{"formula": "ordered In0.5Ga0.5S", "case": "2D sheet, -2% biaxial strain in its plane", "xc": "HSEsol", "remark": "doubtful", "E_vac − E_CBM [eV]": 3.82}
{"formula": "ordered In0.5Ga0.5Se", "case": "2D sheet", "xc": "HSE03", "remark": "doubtful", "E_vac − E_CBM [eV]": 3.86}
{"formula": "Mo3S4Te2", "case": "2D sheet, -0.8% uniaxial strain along a shortest lattice vector", "xc": "PBE0@PBE", "remark": "doubtful", "E_vac − E_CBM [eV]": 2.71}
{"formula": "WSSe", "case": "2D sheet, +3.2% biaxial strain in its plane", "xc": "LAK", "remark": "doubtful", "E_vac − E_CBM [eV]": 4.02}
{"formula": "ordered Cd0.5Hg0.5Br2", "case": "2D sheet, +3.2% uniaxial strain in its plane, at right angles to a shortest lattice vector, other dimensions held", "xc": "r2SCAN", "E_vac − E_CBM [eV]": 4.88}
{"formula": "InS", "case": "sheet, +2.4% uniaxial strain along a shortest lattice vector", "xc": "AM05", "E_vac − E_CBM [eV]": 4.51}
{"formula": "chromium(III) oxychloride", "case": "2D sheet", "xc": "WC", "E_vac − E_CBM [eV]": 4.98}
{"formula": "Ge4P2BrCl", "case": "2D sheet, +1.5% uniaxial strain in its plane, at right angles to a shortest lattice vector", "xc": "r2SCAN", "remark": "doubtful", "E_vac − E_CBM [eV]": 4.19}